Calculated properties

Compound	System	Theory	Remark	Result
near-interface Si vacancy, ZrO<sub>2</sub>/SiO<sub>2</sub> on (001) Si	7.2 Å into the silicon beneath its SiO<sub>2</sub>-covered top (001) surface (interface 1), position bonded to 4 Si	DFT (r2SCAN)	one site in one model; a nearby site is lower; a lower state of another sort isn't counted; the defect moves or rebonds away from this site; the same calculation in HSE06 missed its lab check	transition level above valence band of Si (0/-1) 0.36 eV
an N dangling bond (backed by two Si) near the interface of Si3N4 on Si(001)	3.3 Å into the amorphous Si3N4 from interface 2	hybrid DFT (HSE06)	one site in one model; one charge is only metastable; the glass itself may hold the carrier; this method missed its lab check	transition level above valence band of Si (+1/0) -0.72 eV
H-decorated B_Si near the (001) Si–HfO<sub>2</sub> interface	in amorphous HfO<sub>2</sub>, 0.0 Å from interface 1, where the upper (001) face of Si meets HfO<sub>2</sub>	HISS	one site in one model; a metastable level in HSE06; the passivant doesn't stay bonded at the defect; the same calculation in HSE06 missed its lab check	transition level above valence band of Si (-1/-2) 0.63 eV
Pt on Si's site near the interface of pseudomorphic Si0.75Ge0.25 on Si(001)	1.9 Å into the Si from interface 1, at a site bonded to 4 Si	hybrid DFT (HSE06)	one site in one model; one charge is only metastable	transition level above valence band of Si (-1/-2) 1.24 eV; transition level below conduction band of Si (-1/-2) -0.11 eV
missing Si atom close to the HfSiO<sub>4</sub>/Si(001) heterointerface	3.1 Å into the silicon beneath its HfSiO<sub>4</sub>-covered top (001) surface (interface 1), position bonded to 4 Si	TASK	one site in one model; one charge is only metastable; includes a wider rearrangement of the stack; the defect moves or rebonds away from this site; the same calculation in HSE06 missed its lab check	transition level above valence band of Si (0/-1) 1.23 eV
2 Cl added to a regular Si-Si bond near the interface of SiO<sub>2</sub> on the (001) face of Si (model 2)	Si side of interface 1, d = 1.9 Å	TASK	one site in one model; one charge is only metastable; the defect moves or rebonds away from this site; its depth differs with its charge; the same calculation in HSE06 missed its lab check	transition level above valence band of Si (0/-2) 1.13 eV; transition level above valence band of Si (-1/-2) 1.32 eV
interstitial H near the Si<sub>4</sub>O<sub>5</sub>N<sub>2</sub>/Si(001) interface	1.3 Å from interface 1 into the Si, q = +1: bonded to 1 N, q = -1: bonded to 1 Si	DFT (r2SCAN)	one site in one model; a metastable level in HSE06; its rebonding leaves an atom further out short of a bond; the same calculation in HSE06 missed its lab check	transition level above valence band of Si (0/-1) 0.30 eV
interstitial hydrogen near the interfaces of a Hf<sub>0.5</sub>Zr<sub>0.5</sub>O<sub>2</sub>/SiO<sub>2</sub> bilayer dielectric on Si(001)	first SiO<sub>2</sub>/Hf<sub>0.5</sub>Zr<sub>0.5</sub>O<sub>2</sub> interface (no. 2), 2.3 Å into the amorphous Hf<sub>0.5</sub>Zr<sub>0.5</sub>O<sub>2</sub>, 1 O bonding in the +1 charge state, 2 Hf bonding in the -1 charge state	HISS	one site in one model; one charge is only metastable; the glass itself may hold the carrier; includes a wider rearrangement of the stack; the H stays a proton, with its electrons on the stack's own atoms; not converged with the cell's size; the same calculation in HSE06 missed its lab check	transition level above valence band of Si (+1/0) 2.03 eV